Compound	System	Method	Remark	⁶⁷Zn NMR quadrupolar coupling parameter C_Q [MHz]
amorphous gallium-zinc oxide (1:5 Ga:Zn)	Zn atom (bonded to 4 O at 1.95 to 1.99 Å) (the lower in coupling of 2 such), quenched sample no. 7, free of defects	LAK on r²SCAN geometries	such values missed their lab check; a learned potential made the glass	13.4
amorphous multicomponent oxide with In, Ga and Zn cations in a mole ratio of 1:3:6	Zn atom (bonded to 4 O at 1.94 to 2.09 Å), quenched sample no. 5, free of defects	LAK on r²SCAN geometries	such values missed their lab check; a learned potential made the glass	17.0